Within GGA-PBE, LaSi2TaO8 (I-4m2) (remark: doubtful: it includes the strain energy of another functional's geometry) is found to have a formation energy from the elements of -2.76 eV per atom.

Within GGA-PBEsol, Cu (Fm-3m) is found to have a cell length a of 3.572 angstrom, a volumetric mass density of 9.261 g/cm³, an average distance from each atom to its closest neighbor of 2.526 angstrom and an average distance d_avg from Cu to the 12 nearest atoms of 2.526 angstrom. Experiment gives it a = 3.61 Å (cubic) and a density of 8960 kg/m³ (at STP).